First-principles data

GGA-PBE gives an ultrathin sheet of molybdenum disulfide (isotropic in-plane strain of +2.4%) an electron affinity χ of 4.62 eV.
GGA-PBE predicts that Al₃GaP₂As₂ [Fmm2] (remark: without LO-TO splitting) has a highest Γ-point phonon frequency of 406 1/cm.